Simulation summary

Ge-N bond breaking at the oxidized surface of germanium nitride (modeled by the cluster GeF3-NH2) by an aqueous F⁻ etchant, with 3 extra explicit water molecules and 1 M etchant, via an associative route by PBE0-D3(BJ)/SMD//B3LYP-D4 (remark: this method missed its lab check) -> Gibbs energy change from the isolated reactants to the fourth transition state (germanium–fluorine bond formation) at 25 °C -25.3 kJ mol⁻¹, ΔG(INT4) vs. separated reactants (adduct, 25 °C) -94.9 kJ mol⁻¹, free energy of TS5 (Ge-N bond breaking) at 25 °C with respect to the separated reactants -24.5 kJ mol⁻¹, ΔG of the product complex vs. separated reactants (25 °C) -81.5 kJ mol⁻¹
reaction of the F⁻ anion with SiF3–OSi(OH)3 (model compound for SiO2) that cleaves the Si–O linkage in water, with 2 extra explicit water molecules and 1 M etchant, via an associative route by PBE0-D3(BJ)/SMD//B3LYP-D4 (remark: this method missed its lab check; in ωB97M-V/SMD it lies below a neighboring minimum, so is no barrier from that side) -> Gibbs free energy of the fourth transition state (Si-O bond cleavage) relative to the separated reactants at 25 °C -13.1 kJ mol⁻¹
Si–N bond cleavage by H3PO4 together with H3O⁺ in the silicon nitride cluster model Si(NH2)F2-N(SiH3)2 in aqueous solution, associative reaction path, 1 M etchant as a preformed complex, 3 added explicit waters by ωB97M-V/SMD//B3LYP-D4 (remark: this method missed its lab check; in ωB97M-V/SMD it lies below a neighboring minimum, so is no barrier from that side) -> relative Gibbs energy of TS4 (hydrogen transfer, 25 °C, separated reactants taken as zero) -55.1 kJ mol⁻¹